We ran HSE06 on the vacancy-Sn pair (V(Si)–Sn(Ge)) in zinc-blende SiGe (an ordered alloy, charge 0, spin 1, about C3v symmetry, nucleus: Ge with 3 Si at 2.40 to 2.45 Å, with the most spin, mean of 3 alike) (remark: the ground state is unsure; probably depends on the cell's size; the isotropic part lacks core polarization) and found that its ⁷³Ge hyperfine principal value A_1 (ordered by increasing magnitude) is -45.7 MHz, its ⁷³Ge principal hyperfine coupling constant of intermediate magnitude is -45.7 MHz and its ⁷³Ge A-tensor eigenvalue of largest magnitude is -65.6 MHz.
We ran HSE06 on substitutional W (W(Ge)) in α-germanium (at the measured lattice, charge -1, spin 1/2, about D2d symmetry, nucleus: Ge with 4 Ge at 2.45 Å, 6.17 Å from the atom with the most spin, mean of 4 alike) (remark: the isotropic part lacks core polarization) and found that its ⁷³Ge hyperfine principal value A_1 (ordered by increasing magnitude) is -0.89 MHz, its ⁷³Ge principal hyperfine coupling constant of intermediate magnitude is -0.92 MHz and its ⁷³Ge A-tensor eigenvalue of largest magnitude is -1.37 MHz.
We ran HSE06 on Hf on Ge's site next to Si on Ge's site in α-quartz GeO2 [P3121] (charge +1, spin 1/2, about C1 symmetry, nucleus: Ge with 4 O at 1.73 to 1.74 Å, 4.4 Å from the atom with the most spin) (remark: HSE06, which gave the structure, may spread the hole too far; the isotropic part lacks core polarization) and found that its ⁷³Ge hyperfine principal value A_1 (ordered by increasing magnitude) is 1.28 MHz, its ⁷³Ge principal hyperfine coupling constant of intermediate magnitude is 1.35 MHz and its ⁷³Ge A-tensor eigenvalue of largest magnitude is 1.41 MHz.